We ran HSE06 hybrid DFT on Ag_{Ni} in barium nickelate (BaNiO3) in #186 (1/6 substitution) and found that its calculated energy of the lowest unoccupied state relative to the highest occupied state is 0.938 eV, its net spin magnetic moment per cell is 1 μ_B and its highest spin moment of any atom is 0.262 μ_B.
We ran r2SCAN meta-GGA on Co_{Al} in magnesium aluminate (MgAl2O4) in #63 (1/20 substitution) and found that its calculated energy of the lowest unoccupied state relative to the highest occupied state is 1.137 eV.
We ran DFT (PBEsol) on V_{Te}^0 (site 1 of 4) in Ge3STe2 in #1 (48-atom supercell) and found that its calculated energy of the lowest unoccupied state relative to the highest occupied state is 0.000 eV.
We ran DFT (PBEsol) on MnKRb2F6 in #87 and found that its calculated energy of the lowest unoccupied state relative to the highest occupied state is 0.785 eV.